MgHfRhGa (F-43m) by r²SCAN -> energy of formation -0.56 eV/atom